With ωB97M-V/SMD//B3LYP-D4 with no outer waters, we obtain for [Ge(C₂H₂O₃)(OH)₄]²⁻ dissolved in water (octahedral, singlet, ligand bound by 1 alcohol O and 1 carboxyl O; ligand, in any protonation state: glycolate) a WBI(Ge–O_alcohol) of 0.54, a Ge–ligand Wiberg bond order (carboxyl O donor) of 0.36, a smallest WBI between Ge and coordinated OH⁻ of 0.56 and a WBI_max(Ge–OH) of 0.59.